- Ca3Pd2Ag [P4/mmm], (110) surface, 10.0 Å film: r2SCAN average nearest-neighbor distance 2.923 Å, slab thickness d between the centres of the outermost atoms 7.775 Å, smallest interatomic separation 2.832 Å